Calculations on Ca1 Cd1 Cu2 O8 Sn4 (I4mm) with PBE+D3(BJ) (remark: doubtful) yield a DOS near EF (about ±0.4 eV) of 0.237 states/eV per atom.